Simulation summary

| compound | case | theory | remark | result |
|---|---|---|---|---|
| clean (-111)-oriented monoclinic HfO2 surface | C atom (bonded to 3 H and Ga, and to Hf of the surface) of intact adsorbed GaMe3, coverage = 0.76/nm2 | r2SCAN+rVV10 | - | shortest bond length C-H 1.09 Å; longest bond length C-H 1.10 Å; bond length C-Ga 2.08 Å; bond length C-Hf (to the surface) 2.63 Å; height above the adsorbate-free surface's top heavy atom 1.7 Å |
| bilayer of α-In2Se3-type In2S3 (fourfold side up) on α-In2Se3-type In2S3 (fourfold side down) sliding from AbBcA BaCcB to AbBcA CbAaC stacking | registry given bottom first, anions in caps | optB86b-vdW | not checked against measurements; a layer's own planes slip at some shifts, so it may keep its form only by symmetry; sensitive to the choice of valence shells | interlayer binding energy 19.88 meV/Å²; peak interlayer shear stress 391 MPa |
| aqueous cleavage of the Sb-O bond of Sb(OH)2-OSb(OH)2 (a cluster model of the native oxide of a III-V compound of Sb) by HF with H3O⁺ | reactants plus 3 explicit H2O, preformed etchant complex conc. 1 M, associative mechanism, alt. to lowest path found | ωB97M-V/C-PCM//B3LYP-D4 | this method missed its lab check; rough, as a constrained structure stands in for a saddle | Gibbs energy barrier at 25 °C (largest rise from the reactants or any minimum reached first) 47.7 kJ/mol |
| hydrogenated amorphous silicon-carbon alloy (a-SiC:H) with 42 at.% H (model composition Si40C44H60) | reaction Si-H + H2 → Si-H + H2 of one molecule with one Si-H bond, scissile bond 1.49 Å, one site picked for a low-lying TS, Si reaction center bound to 1 H and 3 C, departing H bound to 1 Si | PBE0-D3(BJ) on r2SCAN+rVV10 geometries | the glass is a bond-switching model | calculated gap of the cell at Γ (before the molecule comes) 4.47 eV; calculated gap of the cell at Γ (with the molecule beside it, before it reacts) 4.47 eV; calculated gap of the cell at Γ (at the transition state) 4.47 eV; calculated gap of the cell at Γ (in the product) 4.47 eV |